Compound, Theory, Remark, Barrier height from the adsorbed reactant to the transition state [eV]
the reaction CHCHCCHC* → CHCCHC* + CH* on Rh(100), r2SCAN+rVV10//rev-vdW-DF2, the same calculation in rev-vdW-DF2 missed its lab check, 1.00